crystal  space group  theory  average bond length from S to its 4 closest atoms [Å]
monoclinic SrY₂S₄  #10  HSE  2.807